DFT results

formula & method & remark & electron barrier height [eV] & hole barrier height [eV] & experiment \\
\hline
rock-salt MgO(100) contacted by orthorhombic SrNbO$_{3}$(010) & r²SCAN+rVV10 with HSE06 band edges & this method failed a lab check: a barrier's change between two metals on one substrate & 2.59 & 4.10 & - \\
trigonal SiO$_{2}$(10$\bar{1}$0) contacted by α-W(110) & r²SCAN+rVV10 with HSE06 band edges & this method failed a lab check: a barrier's change between two metals on one substrate & 3.47 & 4.39 & W on SiO2 (amorphous): Schottky barrier for electrons = 3.6 eV (film) \\
rock-salt MgO(100) contacted by hexagonal Cr$_{2}$AlC(0001) & r²SCAN+rVV10 with HSE06 band edges & this method failed a lab check: a barrier's change between two metals on one substrate & 2.42 & 4.27 & - \\
SrGe on Si(111) & r²SCAN with HSE06 band edges & - & 0.687 & 0.432 & - \\
W(110)/ML WSi$_{2}$N$_{4}$ contact & r²SCAN+rVV10 with HSE06 band edges & this method failed a lab check: a barrier's change between two contacts, against spectra & 1.07 & 1.63 & - \\
cubic SrTiO$_{3}$(110) contacted by hexagonal MnAs(10$\bar{1}$0) & r²SCAN+rVV10 with HSE06 band edges & this method failed a lab check: a barrier's change between two metals on one substrate & 0.132 & 3.20 & - \\
cubic ZnS(110) contacted by cubic HfC(100), lattice match 2 & r²SCAN+rVV10 with HSE06 band edges & this method failed a lab check: a barrier's change between two metals on one substrate & 1.54 & 1.87 & - \\